- tetragonal YNi4Ge2 (210) (P4_2/mnm, #136), NM calculation: r²SCAN WF 3.9 eV
- monoclinic Fe3NiAs4 (Pm, #6): r2SCAN+rVV10 G 81 GPa, elastic modulus (E) 195 GPa
- CsUSbO6 (Imma): r²SCAN G 62 GPa, elastic modulus (E) 153 GPa
- tetragonal NbO(AsO4) (P4/n, #85): r2SCAN+rVV10 B_0 67 GPa
- monoclinic Mg31Ru32GeP32 (Cm, #8): r²SCAN volume 15 Å³ per atom
- Ba2P2S6 (P21/c): an optimally tuned hybrid (PBE-based) SR exact-exchange weight from optimal tuning 33.1 %, spread of the Wannier function used for tuning 3.64 Å²
- MnCo3Ga4 (P4/mmm), (112) surface: r²SCAN (remark: on (112), N next to Mn, H to Co and Mn) energy barrier for dissociating gaseous NH3 on the surface (r²SCAN) 0.73 eV, activation barrier E_a for NH3(ads) dissociation calculated with the r2SCAN functional 1.47 eV, E_TS for NH3 dissociation in r2SCAN 0.73 eV
- cubic Bi12GeO20 (I23, #197): the study of doping limits (r2SCAN, against HSE06's band edges) n-type Fermi-level limit below E_C 0.62 eV, E_F − E_V at the p-type doping limit 1.21 eV
- orthorhombic LiPdZn4 (Cmcm, #63): r2SCAN+rVV10 volume 14 Å³ per atom
- monoclinic NdAsO4 (neodymium arsenate) (P2_1/c, #14): Pollmann-Büttner model on r2SCAN, with the ions' screening phonon-screened direct-exciton binding energy E_b 0.1381 eV, direct-exciton radius r_exc including lattice polarization 5.4 Å
- tetragonal CaCoAsH (P4/nmm, #129): r²SCAN density 4.89 g cm⁻³, energy relative to competing phases 7 meV/atom, cohesive energy E_c 3.68 eV/atom, Fermi-level density of states 0.29 per eV per atom
- tetragonal LaPd2Cu (101) (I4/mmm, #139): r²SCAN (remark: perhaps lowered by a distortion) surface energy γ 0.9 J/m2